First-principles data

r2SCAN predicts that a Ga atom (bonded to 4 O; 2.31 Å from the defect) at interstitial H (charge +1; as a hydroxyl; nearest metals Ga at 2.3 Å, Ga at 2.6 Å, In at 2.8 Å, In at 3.1 Å and In at 3.1 Å) in a-InGaZnO4 (cooling rate 3 K/ps) (remark: such values missed their lab check; a learned potential made the glass) has a quadrupole coupling C_Q of ⁷¹Ga of -22.6 MHz and a field-gradient asymmetry η of 0.11.